Mg3Zr4Al (P4/mmm)
functional: SCAN
computed band gap: 0.00 eV